1. ZnBe2O3 (Cmc21, orthorhombic), temperature: 300: DFT (r2SCAN) κL along the highest-κ direction at 300 K (r2SCAN, BTE) 34.16 W/m-K, average lattice thermal conductivity κL at 300 K without isotope scattering (Boltzmann transport equation, r2SCAN) 33.36 W/m-K, four-phonon scattering fraction for heat-carrying modes at 300 K from the Boltzmann transport equation with r2SCAN 3.5 %, phonon mean free path at 50% cumulative lattice thermal conductivity at 300 K (BTE, r2SCAN) 286.6 nm, κph,a (300 K, r2SCAN BTE) 29.23 W/m-K, phonon thermal conductivity along b at 300 K from r²SCAN Boltzmann transport calculations 32.89 W/m-K
2. KBeAlAs2 (I-4m2), temperature: 300: r2SCAN+rVV10 κL along the highest-κ direction at 300 K (r2SCAN, BTE) 5.39 W/m-K, average lattice thermal conductivity κL at 300 K without isotope scattering (Boltzmann transport equation, r2SCAN) 4.09 W/m-K, four-phonon scattering fraction for heat-carrying modes at 300 K from the Boltzmann transport equation with r2SCAN 14.5 %, phonon mean free path at 50% cumulative lattice thermal conductivity at 300 K (BTE, r2SCAN) 19.1 nm, κph,a (300 K, r2SCAN BTE) 5.39 W/m-K, phonon thermal conductivity along b at 300 K from r²SCAN Boltzmann transport calculations 5.39 W/m-K
3. spinel magnesium orthogermanate, temperature: 300: DFT (r2SCAN) κL along the highest-κ direction at 300 K (r2SCAN, BTE) 34.37 W/m-K, average lattice thermal conductivity κL at 300 K without isotope scattering (Boltzmann transport equation, r2SCAN) 35.88 W/m-K, four-phonon scattering fraction for heat-carrying modes at 300 K from the Boltzmann transport equation with r2SCAN 2.5 %, phonon mean free path at 50% cumulative lattice thermal conductivity at 300 K (BTE, r2SCAN) 118.5 nm, κph,a (300 K, r2SCAN BTE) 34.37 W/m-K, phonon thermal conductivity along b at 300 K from r²SCAN Boltzmann transport calculations 34.37 W/m-K
4. zircon-type tantalum borate, temperature: 300: DFT (r2SCAN) κL along the highest-κ direction at 300 K (r2SCAN, BTE) 51.78 W/m-K, average lattice thermal conductivity κL at 300 K without isotope scattering (Boltzmann transport equation, r2SCAN) 46.10 W/m-K, four-phonon scattering fraction for heat-carrying modes at 300 K from the Boltzmann transport equation with r2SCAN 3.0 %, phonon mean free path at 50% cumulative lattice thermal conductivity at 300 K (BTE, r2SCAN) 188.3 nm, κph,a (300 K, r2SCAN BTE) 43.02 W/m-K, phonon thermal conductivity along b at 300 K from r²SCAN Boltzmann transport calculations 43.02 W/m-K
5. CsPaO3 (Pm-3m, cubic), temperature: 300: DFT (r2SCAN) κL along the highest-κ direction at 300 K (r2SCAN, BTE) 8.34 W/m-K, average lattice thermal conductivity κL at 300 K without isotope scattering (Boltzmann transport equation, r2SCAN) 8.35 W/m-K, four-phonon scattering fraction for heat-carrying modes at 300 K from the Boltzmann transport equation with r2SCAN 9.5 %, phonon mean free path at 50% cumulative lattice thermal conductivity at 300 K (BTE, r2SCAN) 16.1 nm, κph,a (300 K, r2SCAN BTE) 8.34 W/m-K, phonon thermal conductivity along b at 300 K from r²SCAN Boltzmann transport calculations 8.34 W/m-K
6. SrBe3O4 (P-62c, hexagonal), temperature: 300: DFT (r2SCAN) κL along the highest-κ direction at 300 K (r2SCAN, BTE) 9.24 W/m-K, average lattice thermal conductivity κL at 300 K without isotope scattering (Boltzmann transport equation, r2SCAN) 9.14 W/m-K, four-phonon scattering fraction for heat-carrying modes at 300 K from the Boltzmann transport equation with r2SCAN 7.9 %, phonon mean free path at 50% cumulative lattice thermal conductivity at 300 K (BTE, r2SCAN) 9.9 nm, κph,a (300 K, r2SCAN BTE) 9.24 W/m-K, phonon thermal conductivity along b at 300 K from r²SCAN Boltzmann transport calculations 9.24 W/m-K
7. Ge4TeSe3 (R3m, rhombohedral): r2SCAN+rVV10 κL along the highest-κ direction at 300 K (r2SCAN, BTE) 2.45 W/m-K
8. vanadyl trifluoride (I41/a, tetragonal), temperature: 300: DFT (r2SCAN) κL along the highest-κ direction at 300 K (r2SCAN, BTE) 1.07 W/m-K, average lattice thermal conductivity κL at 300 K without isotope scattering (Boltzmann transport equation, r2SCAN) 0.88 W/m-K, four-phonon scattering fraction for heat-carrying modes at 300 K from the Boltzmann transport equation with r2SCAN 22.0 %, phonon mean free path at 50% cumulative lattice thermal conductivity at 300 K (BTE, r2SCAN) 8.2 nm, κph,a (300 K, r2SCAN BTE) 1.07 W/m-K, phonon thermal conductivity along b at 300 K from r²SCAN Boltzmann transport calculations 1.07 W/m-K